DFT results

CaLa3Pt8 (R3m) was studied in r²SCAN, where its DOS near EF (about ±0.4 eV) equals 0.508 states/eV per atom. A neutral W_{Mo} center (site 4 of 4) in Mo4W2C5Si (#156) (48-atom supercell) was studied in HSE, where its DOS near EF (about ±0.4 eV) equals 0.243 states/eV per atom. A neutral V_{S} center (site 1 of 10) in hafnium zirconium niobium sulfide Hf2Zr2NbS10 (#156) (45-atom supercell) was studied in HSE06+D3(BJ), where its DOS near EF (about ±0.4 eV) equals 0.284 states/eV per atom. A neutral Ag_{Mg} center in Ca-Mg-Ag compound Ca4MgAg3 (#123) (32-atom supercell) was studied in r²SCAN+D3(BJ)-ATM, where its DOS near EF (about ±0.4 eV) equals 0.684 states/eV per atom. Within HSE, a Zn_{In} center in barium indium oxide Ba3InO (#166) (sublattice concentration 1/7) (remark: doubtful: the average over energy may be far from the value at the Fermi level itself, and can even change the other way) is found to have a DOS near EF (about ±0.4 eV) of 0.669 states/eV per atom. Within HSE, the Cr-Fe-Rh compound CrFe4Rh (#216) is found to have a DOS near EF (about ±0.4 eV) of 0.452 states/eV per atom, a spin polarization around the Fermi energy of -44.39 % and a maximum local spin moment of 2.949 Bohr magnetons. A neutral Nb-on-Mo antisite (8-fold site) in Nb5Mo4Al (P4/mmm) (40-atom cell) was studied in r²SCAN, where its DOS near EF (about ±0.4 eV) equals 0.651 states/eV per atom. A neutral S-on-Mo antisite (site 1 of 2) in VMo2NbS8 (Cm) (24-atom cell) was studied in vdW-DF-C09, where its DOS near EF (about ±0.4 eV) equals 0.470 states/eV per atom.